r²SCAN+rVV10 run on N2 adsorbed on Ru(0001) bearing a monolayer H overlayer in fcc hollows, associative (non-dissociative) adsorption at 0.99 nm⁻² finished: shortest nonbonded distance from adsorbate N to surface Ru = 3.88 Å, largest change in N-N bond length on adsorption = 0.001 Å